Within r2SCAN+rVV10, a surface Hf atom (bonded to 6 O, and to S of the adsorbate; 1.1 Å below the adsorbate-free surface's top heavy atom) beside intact adsorbed EtSH on bare m-HfO2(-111) surface (adsorbate coverage of 0.76 per nm²) (remark: at best metastable, as a reacted form is lower) is found to have a minimum Hf–O bond length of 2.08 angstrom, a longest Hf-O bond distance of 2.28 angstrom and a substrate–adsorbate bond distance d(Hf–S) of 2.78 angstrom.
Within r2SCAN+rVV10, a Hf atom (in C2H6HfO2; bonded to 2 O, and to 3 O of the surface) of the adsorbed product of the step O-H* + O-Hf(OMe)3* → (O)2Hf(OMe)2* + MeOH (earlier: Hf(OMe)4 monomer binds at O-H and loses OMe as MeOH) on a-SiO2 functionalized with OH at 4.1 groups/nm² (adsorbate coverage of 0.69 per nm²) (remark: one small patch, and a learned potential made the glass; the surface is metastable, as it has a lower form; the product may have lower forms) is found to have a minimum Hf–O bond length of 1.89 angstrom, a longest Hf-O bond distance of 2.01 angstrom, a shortest Hf–O_surf bond distance of 1.95 angstrom, a length of the longest bond from hafnium to surface oxygen of 2.40 angstrom and a height above the topmost non-hydrogen atom of the adsorbate-free surface of 0.5 angstrom.